First-principles data

Compound  Case  Method  Remark  Result
t-HfO2 (space group P42/nmc) with 12.5% Si placed in adjacent cation planes in turn, the planes perpendicular to b of the polar phase  stress-free, Hf28Si4O64 cell  r2SCAN+rVV10  not checked against measurements  arithmetic mean of the Voigt and Reuss bulk moduli 221 GPa; shear modulus (Voigt–Reuss–Hill average) 67 GPa
2L InSe in the parallel AbbA BccB structure  sites lettered from the bottom, anions in capitals, doped by two symmetric gates, carriers at 300 K, atoms held fixed  rev-vdW-DF2  not checked against measurements  fraction of carriers in layer 1 from the bottom at an electron density of 0.3×10¹³ cm⁻² 0.48; fraction of carriers in layer 2 from the bottom at an electron density of 0.3×10¹³ cm⁻² 0.52; fraction of carriers in layer 1 from the bottom at an electron density of 1×10¹³ cm⁻² 0.49; fraction of carriers in layer 2 from the bottom at an electron density of 1×10¹³ cm⁻² 0.51; fraction of carriers in layer 1 from the bottom at an electron density of 3×10¹³ cm⁻² 0.49; fraction of carriers in layer 2 from the bottom at an electron density of 3×10¹³ cm⁻² 0.51